Calculated properties

At the r2SCAN level, Al3Tc4 in I4/mmm, tetragonal shows a B0 of 222 GPa.
At the HSE06 level, Ca3In2Cl8 in R-3m shows a computed smallest valence-to-conduction band separation at the same k-point of 4.77 eV.
According to r2SCAN+rVV10, the (101) surface of Tl2Cu2SnTe4 in Ibam has a surface energy per unit area of 0.3 J m-2.
At the r2SCAN level, rock-salt CNb (nonmagnetic calculation) shows a ΔHf of -0.6 eV per atom. As measured, CNb (NaCl type, Fm-3m) has a formation enthalpy of -139.8 kJ/mol.
According to HSE06, langasite-type Al3Ca3NbO14Si2 (remark: or more) has a largest principal electron effective mass (HSE06) of 50 m0.
According to r2SCAN, a (110)-oriented pseudobrookite-type O5Ti3 surface (slab: large) has a r²SCAN ΔE_ads(F) of -2.018 eV.
According to r2SCAN, the (10-12) surface of La3CuGeS7 in P63 (remark: may be polar) has a surface energy per unit area of 0.7 J m-2.
At the r2SCAN level, CLu3Si in Cmcm, orthorhombic (remark: the magnetic order is undecided) shows a maximum local moment m_max of 0.07 μB, a μ_0M_s of 0.00 T and a Fermi-level spin polarization magnitude of 0.00 %.